Calculated properties

r2SCAN molecular dynamics run on reconstructed bare monoclinic HfO2(001) with O then replaced by 2 Cl at 5.7 per nm², recoil ejection of HfCl2 from the surface, outward-normal kick to the whole HfCl2 group, 1 Hf-O and 2 Hf-Cl bonds to the surface, Hf 1.98 Å below the highest atom, 1.06 nm² cell, 0 K (remark: not checked against measurements; may be off, as the trajectory didn't conserve energy well) finished: estimated outward translational kinetic energy of emitted HfCl4 far from the surface, given a recoil of 3.963 eV = 0.04 eV